{"formula": "Au", "sg": "Fm-3m", "case": "Se on Au's site at the intrinsic stacking fault on (111)", "xc": "r²SCAN (VASP)", "ΔV_rel at a site remote from the fault plane [Å^3]": 3.9}
{"formula": "gaseous CF3CH=CHCF3", "case": "name: (E)-1,1,1,4,4,4-hexafluoro-2-butene", "xc": "PBE0-D3(BJ)//ωB97X-D3(BJ)", "remark": "this method's mean absolute error is over its lab check's limit", "EA (adiabatic) [eV]": 0.58}
{"formula": "β-Ga2O3", "sg": "C2/m", "case": "interstitial C, net spin 0 μB at charge +4 and 1 μB at charge +3", "xc": "DD-r²SCAN", "remark": "one charge is never the lowest (negative U); the host also self-traps holes; such barriers missed their lab check, and real ones can be far lower", "hole capture barrier Eb (classical, CCD, initial charge state q = +3) [eV]": 0.12}
{"formula": "gas-phase dissociation P(OMe)⁻ → P + OCH3⁻", "xc": "ωB97M-V//ωB97X-D3(BJ)", "remark": "not checked against measurements", "0 K dissociation energy [eV]": 2.55}
{"formula": "gaseous CoF2Cl", "case": "name: chlorodifluorocobalt", "xc": "B2GP-PLYP-D3(BJ)//ωB97X-D3(BJ)", "remark": "not checked against measurements; a ground state's spin is unsure", "AIE [eV]": 11.84}
{"formula": "rhombohedral B6BaNi12", "sg": "R-3m, no. 166", "case": "r2SCAN-relaxed structure", "xc": "PBEsol", "ρλ along the a axis at constant λ [×10⁻¹⁶ Ω m²]": 14.9, "ρλ along the c axis at constant λ [×10⁻¹⁶ Ω m²]": 17.5, "ρ×λ figure of merit (constant mean free path, from the isotropic average of the conductivity tensor) [×10⁻¹⁶ Ω m²]": 15.7}
{"formula": "AlMe2Cl adsorbed on amorphous InGaZnO4 with 6.9 OH per nm²", "case": "undissociated, 0.86 molecules/nm²", "xc": "HSE06-D3//r²SCAN+rVV10", "remark": "not checked against measurements; one small patch, and a learned potential made the glass; counts from the monomer, though the vapour can be largely dimers; the surface is metastable, as it has a lower form; a bond of the surface opens", "ΔE_ads (negative means binding) [eV]": -2.35}
{"formula": "free-standing (0001) film of 9 cation layers cut from layered hexagonal (P63/mmc) AlN", "case": "indexing cell: 3.3 × 3.3 × 4.1 Å, adsorbates: none", "xc": "r²SCAN+rVV10", "remark": "not checked against measurements; the k-mesh can miss a band edge", "ionisation potential averaged over the two faces [eV]": 5.34, "electron affinity E_vac − EC (avg. of both sides) [eV]": 1.53, "computed bandgap (counting any surface states) [eV]": 3.81}
{"formula": "wurtzite ZnO", "sg": "P63mc", "case": "Si on O's site, in the growth that favours it most, with chemical potentials relative to the elements of -2.73 eV for Si and -3.28 eV for O", "xc": "r²SCAN with HSE06 band edges", "remark": "an unsure finite-size correction; not checked against measurements", "defect formation energy of the +4 charge state for EF at the valence band edge [eV]": -2.21, "defect formation energy of the +3 charge state for EF at the valence band edge [eV]": -0.54}
{"formula": "rutile TiO2 supercell (16 formula units) containing 1 interstitial H plus 1 Y substituting for Ti", "case": "lowest-energy config. found, stress = 0, SG P1, ideal rutile axes, a ≤ b", "xc": "LDA", "remark": "not checked against measurements; the rutile cell can't hold a distortion that may lower it; the cell is polar, so this may be a frozen ferroelectric's response; undoped rutile TiO2 comes out much too soft; includes local shifts around the defects", "ionic polarisation (point-charge model, formal valences) [μC cm⁻²]": 6.2}
{"formula": "loss of Cl⁻ from TiCl3(OAc) on gas-phase electron attachment to leave neutral TiCl2(OAc)", "xc": "PBE0-D3(BJ)//ωB97X-D3(BJ)", "remark": "not checked against measurements", "thermochemical onset at 0 K [eV]": -0.30}
{"formula": "CHC(O)CHC(C)O adsorbed on Rh(211)", "xc": "optB88-vdW//rev-vdW-DF2", "remark": "the same calculation in rev-vdW-DF2 missed its lab check", "E_f [CH4(g)/H2O(g)/H2(g) reference] [eV]": 5.85}